DFT results

* CaF2-type cobalt disilicide, W at the Si position, 1 in 16: PET-OMAD-S (machine-learned potential) substitution energy 1.14 eV
* LaMg₂Pd₂ [No. 139], Sc at the La position, 1 in 5: DFT-PBEsol substitution energy 0.88 eV
* La6Sb5Se [C2/m], Y substituting for La (site 1 of 2), 1 in 18: BEEF-vdW (remark: doubtful: it includes the strain energy of another functional's geometry) substitution energy 0.41 eV
* BiLuO₄ [No. 15], S at the O position (3-fold site), 1 in 16: BEEF-vdW (remark: doubtful: it includes the strain energy of another functional's geometry) substitution energy 2.90 eV
* tantalum dioxide fluoride [No. 74], Ti at the Ta position, 1 in 8: MACE-MPA-0 (machine-learned potential) substitution energy 1.31 eV
* Hf₃S₄Se₄Ti [No. 164], Br at the S position (site 2 of 2), 1 in 12: SCAN+rVV10 (remark: doubtful: it includes the strain energy of another functional's geometry) substitution energy 0.36 eV
* Cs2TeO2F4 [C2/m], Cl substituting for O, 1 in 8: DFT (LDA) (remark: doubtful: it includes the strain energy of another functional's geometry) substitution energy 1.14 eV
* AsB₅N₄ [No. 44], Ge at the B position (next to 3 N), 1 in 25: SOGGA (remark: doubtful: it includes the strain energy of another functional's geometry) substitution energy 4.96 eV